MACE-MPA-0 (machine-learned potential) run on Hf7NbIn4 (Cm) (remark: doubtful: the cell and its end members may not have kept one structure) finished: energy of mixing from Nb2In and Hf2In in the Cmcm structure = -3.359 meV/atom